[GGA-PBEsol] Al5 P3 Sb2 (I4̄m2, tetragonal): lowest optical phonon at the zone centre (negative if imaginary) = 54.19 cm⁻¹
[r2SCAN+D3(BJ)] NbWS2Se2 (P-6m2), F substituting for S, 1 in 8: substitution energy = -2.2 eV